First-principles data

We ran PBEsol on Hg5Se2Te3 (I-4m2) and found that its second-order elastic constant C44 is 19.06 GPa, its Hill-averaged Poisson ratio is 0.366, its longitudinal wave velocity of the polycrystalline aggregate is 2.830 km s⁻¹, its speed of sound (shear waves, polycrystal) is 1.300 km s⁻¹ and its Debye temperature derived from elastic moduli is 136.9 K. When CaMg2CdSe4 (I4/mmm) is calculated with LDA, the second-order elastic constant C44 is 31.59 GPa, the Hill-averaged Poisson ratio is 0.264, the longitudinal wave velocity of the polycrystalline aggregate is 4.857 km s⁻¹, the speed of sound (shear waves, polycrystal) is 2.751 km s⁻¹ and the Debye temperature derived from elastic moduli is 326.7 K. We ran r2SCAN+rVV10 on 2H-WTe2 (P63/mmc) and found that its second-order elastic constant C44 is 19.15 GPa and its Hill-averaged Poisson ratio is 0.182. When La3AgAl3Ge2 (P-62m) is calculated with SevenNet-0 (machine-learned potential), the second-order elastic constant C44 is 24.19 GPa, the Hill-averaged Poisson ratio is 0.423, the longitudinal wave velocity of the polycrystalline aggregate is 3.430 km s⁻¹, the speed of sound (shear waves, polycrystal) is 1.253 km s⁻¹ and the Debye temperature derived from elastic moduli is 148.4 K. We ran MACE-MPA-0 (machine-learned potential) on WCr4 (I4/m) and found that its second-order elastic constant C44 is 84.16 GPa, its Hill-averaged Poisson ratio is 0.319, its longitudinal wave velocity of the polycrystalline aggregate is 6.285 km s⁻¹, its speed of sound (shear waves, polycrystal) is 3.241 km s⁻¹ and its Debye temperature derived from elastic moduli is 461.6 K. When FeNbGe2 (P4/nmm) is calculated with PET-OMat-S (machine-learned potential), the second-order elastic constant C44 is 77.23 GPa, the Hill-averaged Poisson ratio is 0.320, the longitudinal wave velocity of the polycrystalline aggregate is 5.083 km s⁻¹, the speed of sound (shear waves, polycrystal) is 2.616 km s⁻¹ and the Debye temperature derived from elastic moduli is 349.6 K. When LaRu (P63/mmc) is calculated with PET-MAD-S 1.6 (machine-learned potential), the second-order elastic constant C44 is 3.76 GPa, the Hill-averaged Poisson ratio is 0.417, the longitudinal wave velocity of the polycrystalline aggregate is 3.503 km s⁻¹, the speed of sound (shear waves, polycrystal) is 1.322 km s⁻¹ and the Debye temperature derived from elastic moduli is 152.2 K. When CoNiCu6 (P3m1) is calculated with EAM (force field), the second-order elastic constant C44 is 37.37 GPa, the Hill-averaged Poisson ratio is 0.328, the longitudinal wave velocity of the polycrystalline aggregate is 4.878 km s⁻¹, the speed of sound (shear waves, polycrystal) is 2.467 km s⁻¹ and the Debye temperature derived from elastic moduli is 362.1 K.